Within DFT-PBEsol, YZrSe3 [P-1] is found to have an electronic density of states near the Fermi level (within about 0.4 eV) of 0.450 states/eV per atom. Within DFT-HSE06, the (110) surface of MgZrPdZn [F-43m] (9.2 Å film) is found to have an electronic density of states near the Fermi level (within about 0.2 eV) of 0.471 states/eV per atom. the KMnF4 (010) surface [P2_1/c] (film thickness 3.8 Å) was studied in DFT-r2SCAN, where its largest local magnetic moment (spin contribution) equals 3.346 μ_B. The V_Sc[0] defect in ScTiIr [P31m] (27 atoms per supercell) was studied in DFT-r2SCAN, where its electronic density of states near the Fermi level (within about 0.4 eV) equals 1.000 states/eV per atom. the TeSe (100) surface [P2_12_12_1] (film thickness 9.5 Å) was studied in TASK, where its EA equals 4.32 eV. Within DFT-r2SCAN, NbAu6Ni [P4/mmm] is found to have a net magnetization of 0.00 μB per atom. Within DFT-r2SCAN, the hcp Sn (10-11) surface (film thickness 10.2 Å) is found to have an electronic density of states near the Fermi level (within about 0.2 eV) of 0.599 states/eV per atom. Au2Cu [I4/mmm] was studied in r2SCAN+SOC, where its electronic density of states near the Fermi level (within about 0.4 eV) equals 0.279 states/eV per atom.